Simulation summary

- monoclinic F$_{24}$Mn$_{15}$O$_4$Sn (Cm, no. 8): r²SCAN+U bulk elastic modulus 103 GPa
- zinc-blende ZnS: DFT (r2SCAN) bulk elastic modulus 78 GPa [expt.: bulk modulus = 75.2 GPa (sphalerite, adiabatic)]
- Sc16Cu32Ga15Ge (Im-3m): DFT (r2SCAN) bulk elastic modulus 120 GPa
- trigonal CdMnO$_6$Te (P312, no. 149): r²SCAN+U bulk elastic modulus 135 GPa
- orthorhombic NbTa (Cmmm, no. 65): r²SCAN+rVV10 bulk elastic modulus 193 GPa
- cubic CdS$_4$Sc$_2$ (Fd-3m, no. 227): r²SCAN+rVV10 bulk elastic modulus 79 GPa
- cubic CdW$_{31}$ (Fm-3m, no. 225): DFT (LDA) bulk elastic modulus 327 GPa
- orthorhombic AgAlCd$_2$O$_4$ (Pmn2$_1$, no. 31): DFT (r2SCAN) bulk elastic modulus 109 GPa
- rhombohedral SeTeZn$_2$ (R3m, no. 160): DFT (r2SCAN) bulk elastic modulus 56 GPa
- Rh3SnBi2 (Cmcm): DFT (r2SCAN) bulk elastic modulus 134 GPa
- tetragonal MnTa$_4$W (P4/mmm, no. 123): DFT (r2SCAN) bulk elastic modulus 234 GPa
- hexagonal Al$_3$C$_5$Hf$_3$ (P6$_3$/mmc, no. 194): r²SCAN+rVV10 bulk elastic modulus 216 GPa
- orthorhombic P$_3$Pd$_3$Sr$_2$ (Immm, no. 71): DFT (r2SCAN) bulk elastic modulus 100 GPa
- Zr3Pd (Cmcm): DFT (r2SCAN) bulk elastic modulus 108 GPa
- orthorhombic AsHfZr (Pnma, no. 62): DFT (r2SCAN) bulk elastic modulus 133 GPa
- tetragonal In$_3$Rh$_4$Ti (I4/mmm, no. 139): DFT (r2SCAN) bulk elastic modulus 181 GPa
- tetragonal NdSbSc (I4/mmm, no. 139): DFT (r2SCAN) bulk elastic modulus 70 GPa
- tetragonal AsScTe (P4/nmm, no. 129): r²SCAN+rVV10 bulk elastic modulus 76 GPa
- ErSrF5 (C2/c, monoclinic): r²SCAN+rVV10 bulk elastic modulus 92 GPa
- orthorhombic EuInN (Cmcm, no. 63): DFT (r2SCAN) bulk elastic modulus 76 GPa
- cubic HfSb (P2$_1$3, no. 198): r²SCAN+rVV10 bulk elastic modulus 121 GPa
- L12 MnNi3 (Pm-3m): r²SCAN+rVV10 bulk elastic modulus 198 GPa
- cubic Ge$_{63}$W (P-43m, no. 215): DFT (r2SCAN) bulk elastic modulus 72 GPa
- monoclinic Mn$_3$P$_4$V (Pm, no. 6), spin-restricted: DFT (r2SCAN) bulk elastic modulus 203 GPa
- BaCu4S4 (I4/m): DFT (r2SCAN) bulk elastic modulus 77 GPa
- tetragonal BCoTm (P4/nmm, no. 129): DFT (r2SCAN) bulk elastic modulus 100 GPa
- monoclinic Cd$_2$HgS$_3$ (Cc, no. 9): DFT (r2SCAN) bulk elastic modulus 60 GPa
- tetragonal CaP$_2$Zr (I4$_1$/amd, no. 141): DFT (r2SCAN) bulk elastic modulus 88 GPa
- tetragonal Ga$_3$LaRu (I4mm, no. 107): r²SCAN+rVV10 bulk elastic modulus 94 GPa
- pyrite-type CdSe2 (Pa-3): DFT (r2SCAN) bulk elastic modulus 57 GPa
- Nd2AgSe (Cmcm): r²SCAN+rVV10 bulk elastic modulus 71 GPa
- orthorhombic strontium monosilicide (Immm, no. 71): r²SCAN+rVV10 bulk elastic modulus 46 GPa